Computed values

F6Na2Th (10-10) (space group P-62m) (t_film = 5.2 Å) was studied in HSE06 hybrid DFT, where its calculated band gap equals 8.1 eV.

Within SCAN, a neutral Al interstitial in InAl4P3As2 (space group Cm) (30-atom cell, from the pure elements) (remark: doubtful: it includes the strain energy of another functional's geometry) is found to have an E$_{form}$ of 3.4 eV.

ordered Mg$_{0.25}$Cd$_{0.5}$Zn$_{0.125}$Hg$_{0.125}$Te (space group Imm2) was studied in r²SCAN+D4 (remark: doubtful: it includes the strain energy of another functional's geometry), where its ΔE$_{mix}$ vs. Amm2 MgCd$_{2}$ZnTe$_{4}$ and Amm2 MgCd$_{2}$HgTe$_{4}$ equals 0.195 meV per atom.

In experiments on WC (P-6m2), the band gap is 0 eV (a metal, no gap). hexagonal tungsten carbide (space group P-6m2) was studied in DFT (PBE), where its calculated band gap equals 0.0 eV.

Si substituting for Sb in pyrargyrite (Ag3SbS3) (space group R3c) (1 in 4) was studied in DFT-LDA, where its cell spin magnetic moment equals 1 μ_B and its max. atomic spin moment m$_{s}$ equals 0.498 μ_B.

A two-dimensional (2D) nanosheet of ordered AlSe$_{0.5}$S$_{0.5}$ (space group R3m) (3 layers) was studied in optB88-vdW (remark: doubtful), where its ionization potential equals 5.8 eV.

ordered In$_{0.4}$Ga$_{0.4}$Al$_{0.2}$P (space group R3m) was studied in PET-OMat-S (machine-learned potential), where its arithmetic mean of the Voigt and Reuss shear moduli equals 38.54 GPa, its VRH-averaged elastic modulus E equals 97.33 GPa, its elastic constant C$_{11}$ equals 123.6 GPa, its elastic constant C$_{12}$ equals 41.88 GPa, its elastic constant C$_{13}$ equals 35.42 GPa and its elastic constant C$_{33}$ equals 143.6 GPa.

Within DFT (PBEsol), the point defect Sb$_{Ti}$ in a sheet of titanium diselenide (under +3% of biaxial strain in its plane, 8.33% Sb) is found to have a D(E) averaged from about 0.4 eV below to about 0.4 eV above E$_{F}$ of 0.268 states/eV per atom.

The point defect Hf$_{Zr}$ in zirconium trichloride (space group P6$_{3}$/mcm) (under +1.6% of biaxial strain in the (0001) plane, 16.7% Hf) was studied in rev-vdW-DF2 (remark: doubtful), where its D(E) averaged from about 0.4 eV below to about 0.4 eV above E$_{F}$ equals 0.677 states/eV per atom.

The point defect Pb$_{In}$ (site 1 of 2) in Sc$_{4}$In$_{3}$N$_{7}$ (space group C2/m) (8.33% Pb) was studied in r2SCAN meta-GGA, where its calculated largest eigenvalue gap in the neighborhood of the Fermi level equals 1.125 eV and its calculated electronic gap between occupied and empty levels equals 0.075 eV.

Within DFT (PBEsol), pyrochlore La2Ti2O7 (space group Fd-3m) is found to have an E$_{f}$ of -3.4 eV/atom.

Within DFT (PBE), the (11-20) surface of hexagonal molybdenum phosphide (4.9 Å film) is found to have a specific surface energy of 2.2 J/m^2.

Within DFT (PBEsol), the (11-20) surface of ordered Mg$_{0.25}$Zn$_{0.75}$O (space group P3m1) (8.1 Å film) is found to have a mean NN distance of 1.922 Å, a z$_{max}$ − z$_{min}$ of the slab's atomic positions of 6.551 Å and a separation of the closest pair of atoms of 1.857 Å.

A thin film exposing the (100) face of titanium monosilicide (about 10 Å thick, with C for the outermost Si) was studied in DFT-LDA, where its D(E) averaged from about 0.2 eV below to about 0.2 eV above E$_{F}$ equals 0.525 states/eV per atom.

The neutral point defect Sb$_{In}$ in InGaAlSb$_{3}$ (space group Imm2) (under +2% of biaxial strain in the (100) plane ({100} on the underlying tetragonal axes), 30-atom cell, from the pure elements) was studied in PBE+D3(BJ) (remark: doubtful: it includes the strain energy of another functional's geometry), where its E$_{form}$ equals 1.5 eV.

ordered Hf$_{0.5}$Zr$_{0.25}$Ti$_{0.25}$O$_{2}$ (space group I-4) was studied in DFT (PBE), where its cell length a equals 5.048 Å and its unit cell dimension c equals 10.49 Å.

Within DFT (PBEsol), the (001) surface of α-tin (space group Fd-3m) (6.5 Å film, hydrogen-capped) is found to have an electron affinity χ of 3.9 eV.

TiBiFe2O6 (space group R3, #146) was studied in revPBE (remark: not the ground state; doubtful: it includes the strain energy of another functional's geometry), where its E$_{f}$ equals -1.5 eV/atom.

ordered Sb$_{2}$S$_{1.5}$Te$_{1.5}$ (space group Cm) was studied in PBE+D3(BJ) (remark: doubtful: the gap is so narrow that the bands may be inverted), where its m$_{h}$* (harmonic average over directions) equals 0.144 m0.

Within DFT (PBE), a two-dimensional (2D) nanosheet of ordered MoTe$_{0.25}$Se$_{1.75}$ (remark: doubtful: the cell and its end members may not have kept one structure) is found to have a mixing energy relative to isostructural MoSe$_{2}$ and MoTe$_{2}$ sheets of 4.371 meV per atom.

ordered Mg$_{0.75}$Zn$_{0.25}$S$_{0.75}$Se$_{0.25}$ (space group Pmm2) was studied in r2SCAN meta-GGA, where its average bond length from Mg to its 4 closest atoms equals 2.478 Å.

The (100) surface of ordered Sn$_{0.5}$Si$_{0.5}$O$_{2}$ (space group P-42$_{1}$m) (9.1 Å film) was studied in DFT-LDA, where its electron affinity χ equals 5.9 eV.

Within r2SCAN meta-GGA, Bi_{Cd} (site 2 of 2) in Cd2O8SSe (space group Pm) (substitution level 1/4) (remark: doubtful: it includes the strain energy of another functional's geometry) is found to have a ΔE$_{sub}$ of 2.2 eV.

CsSrBr$_{2}$Cl (space group Pm) was studied in PBEsol+SOC (remark: doubtful: it includes the strain energy of another functional's geometry), where its E$_{f}$ equals -2.2 eV/atom.

Measurements on CrB (Cmcm) find a work function of 3.02 eV (extrapolated to 0 K from linear high-temperature dependence). The (110) surface of tetragonal chromium monoboride (6.1 Å film) was studied in r²SCAN+rVV10 (remark: doubtful), where its electron work function equals 5.1 eV.

Within DFT (PBEsol), ScInO$_{3}$ (space group R3c) is found to have a conduction-band effective mass of 0.39 m0.

Within DFT-LDA, a two-dimensional (2D) nanosheet of molybdenum disulfide is found to have an ionization potential of 6.2 eV.

The (11-20) surface of KTiPBr (space group R3m) (5.7 Å film) was studied in DFT (PBEsol) (remark: doubtful: the cells may differ in a second way, such as a distortion that only some of them made, so their differences needn't come from the stated change), where its ionization potential equals 3.4 eV.

ordered Li$_{4}$Si$_{0.5}$Ge$_{0.5}$O$_{4}$ (space group Amm2) was studied in rigid-ion Morse (force field), where its atomic volume equals 10 Å³/atom.

Within DFT (PBE), In$_{2}$GaP$_{2}$As (space group Cm) (remark: doubtful: the gap is so narrow that the bands may be inverted) is found to have a m$_{h}$* (harmonic average over directions) of 0.053 m0.

When CdTe (F-43m) is measured, the electron affinity is 4.5 eV (300 K). Within DFT (PBEsol), the (10-10) surface of hexagonal cadmium telluride (11.9 Å film) is found to have an electron affinity χ of 4.0 eV.

Within DFT-LDA, CsRb2Sn3Br9 (space group P-3m1) (remark: doubtful: it includes the strain energy of another functional's geometry) is found to have a ΔE$_{mix}$ vs. Pm-3m CsSnBr$_{3}$ and Pm-3m RbSnBr$_{3}$ of -0.891 meV per atom.